Simulation summary

InGaSe2 (P-3m1)
functional: MACE-MPA-0+D3(BJ) (machine-learned potential)
E$_{f}$: -0.5 eV per atom

SnCdS$_{3}$ (R$\bar{3}$)
functional: PBEsol
remark: doubtful: it includes the strain energy of another functional's geometry
E$_{f}$: -0.5 eV per atom

WTiC (P3m1)
functional: PET-OMAD-S (machine-learned potential)
E$_{f}$: -0.5 eV per atom

Ca$_{2}$SbBr (P$\bar{6}$m2)
functional: AM05
E$_{f}$: -1.3 eV per atom

titanium disulphide (TiS$_{2}$) (I$\bar{4}$2d)
functional: revPBE
remark: doubtful: it includes the strain energy of another functional's geometry
E$_{f}$: -1.0 eV per atom
experimental value: TiS2 (hexagonal, P-3m1): formation enthalpy -407.1 kJ/mol (298 K)

PtRu2GaAl2 (Cmmm)
functional: PET-OMat-S (machine-learned potential)
E$_{f}$: -0.7 eV per atom

RbCsO$_{6}$Cl$_{2}$ (R3m)
functional: SevenNet-0 (machine-learned potential)
E$_{f}$: -0.8 eV per atom

Ga$_{3}$Al$_{5}$In$_{2}$N$_{10}$ (Pm)
functional: MACE-MPA-0+D3(BJ) (machine-learned potential)
E$_{f}$: -0.7 eV per atom

NiCo$_{2}$Si$_{6}$ (I4/mmm)
functional: PBEsol
remark: doubtful: it includes the strain energy of another functional's geometry
E$_{f}$: -0.5 eV per atom

PtPdGeSi (P21/m)
functional: PET-MAD-S 1.6 (machine-learned potential)
E$_{f}$: -0.5 eV per atom

low quartz (silicon(IV) oxide)
functional: PBE
remark: doubtful: it includes the strain energy of another functional's geometry
E$_{f}$: -2.8 eV per atom
experimental value: formation enthalpy -910.7 kJ/mol (α-quartz, 298 K)

ordered Sn$_{0.5}$Ge$_{0.5}$O$_{2}$ (P2$_{1}$/c)
functional: PBE+D3(BJ)
remark: doubtful: it includes the strain energy of another functional's geometry
E$_{f}$: -1.6 eV per atom

PbSnTe2 (R-3m)
functional: PBEsol
E$_{f}$: -0.3 eV per atom

C11b niobium disilicide (I4/mmm)
functional: r²SCAN
E$_{f}$: -0.4 eV per atom
experimental value: NbSi2 (P6222): formation enthalpy -138.2 kJ/mol

ordered Sb$_{2}$Se$_{0.5}$S$_{2.5}$, ultrathin sheet
functional: PBE
E$_{f}$: -0.2 eV per atom

Zn$_{2}$HgSe$_{3}$ (Imm2)
functional: PBE+D3(BJ)
remark: doubtful: it includes the strain energy of another functional's geometry
E$_{f}$: -0.5 eV per atom

α-PbO2-type GeO2 (Pbcn)
functional: MACE-MPA-0 (machine-learned potential)
E$_{f}$: -1.7 eV per atom
experimental value: GeO2 (amorphous): formation enthalpy -128.4 kcal/mol (298 K)

PbSi$_{2}$Ge$_{3}$ (Imm2)
functional: PBEsol
E$_{f}$: 0.1 eV per atom

Mn2P2As3Cl3 (P31m), sheet, 1 layer
functional: PBEsol
remark: doubtful: it includes the strain energy of another functional's geometry
E$_{f}$: -0.2 eV per atom

HfZrO4 (Cmmm)
functional: PBE
E$_{f}$: -3.4 eV per atom

ordered Sb$_{2}$Se$_{1.5}$Te$_{1.5}$ (C2/m)
functional: r²SCAN
remark: doubtful: it includes the strain energy of another functional's geometry
E$_{f}$: -0.2 eV per atom

Al$_{4}$NiIr$_{2}$Ru (R$\bar{3}$m)
functional: SevenNet-0 (machine-learned potential)
E$_{f}$: -0.9 eV per atom

MgZnO2 (Cmmm)
functional: PBE+D3
E$_{f}$: -2.1 eV per atom

normal spinel magnesium orthostannate
functional: r²SCAN
remark: doubtful: it includes the strain energy of another functional's geometry
E$_{f}$: -2.5 eV per atom

Sn$_{2}$CuAu (P$\bar{3}$m1)
functional: WC
E$_{f}$: -0.1 eV per atom

Al$_{3}$In$_{2}$B$_{3}$N$_{8}$ (Pm)
functional: PET-OMAD-S (machine-learned potential)
E$_{f}$: -0.7 eV per atom

NbTaPdS$_{6}$ (Cm)
functional: PBE+D3(BJ)
E$_{f}$: -1.0 eV per atom

LuSc5Ta2O14 (C2)
functional: MACE-MPA-0 (machine-learned potential)
E$_{f}$: -3.5 eV per atom

Ni$_{16}$Ta$_{6}$Si$_{7}$ G phase
functional: LDA
remark: doubtful: it includes the strain energy of another functional's geometry
E$_{f}$: -0.7 eV per atom

ordered In$_{0.4}$Al$_{0.6}$As (Imm2)
functional: PBE
remark: doubtful: it includes the strain energy of another functional's geometry
E$_{f}$: -0.4 eV per atom

defect chalcopyrite Al$_{2}$CdTe$_{4}$
functional: LDA
E$_{f}$: -0.5 eV per atom

GeSiN$_{2}$O (P2$_{1}$)
functional: MACE-MPA-0 (machine-learned potential)
E$_{f}$: -1.2 eV per atom